Calculated properties

Within vdW-DF3-opt2, Y2InTe4 in R3m (no spin) is found to have a ρ_calc of 5.69 g/cc and a density of states at the Fermi energy of 0.47 per eV per atom. Within r2SCAN0, HoLuF6 (holmium lutetium fluoride) in Fm-3m, cubic is found to have a ρ_calc of 4.80 g/cc and an E_compound − E_competing phases of 97 meV per atom. Within r2SCAN meta-GGA, Rb2NaBiF6 (rubidium sodium bismuth fluoride) in C2/m, monoclinic is found to have a ρ_calc of 4.76 g/cc and an energy of cohesion of 3.85 eV per atom. Mg2BeN2 (magnesium beryllium nitride) in I4/mmm, tetragonal was studied in r2SCAN meta-GGA, where its ρ_calc equals 2.02 g/cc, its E_compound − E_competing phases equals 101 meV per atom and its energy of cohesion equals 4.33 eV per atom.